Simulation summary

Q: What does EAM (force field) give for Fe2CoPd (#123)?
A: The minimum optical phonon frequency ω_min at the Γ point (imaginary modes negative) is 127.2 cm⁻¹.

Q: What does r2SCAN give for the (101) surface plane of tetrataenite (NiFe) (film thickness 16.5 Å)?
A: The D(E) averaged from about 0.2 eV below to about 0.2 eV above E_F is 0.686 states/eV per atom, the spin polarisation near the Fermi level is -57.08 % and the max. atomic spin moment m_s is 3.124 μB.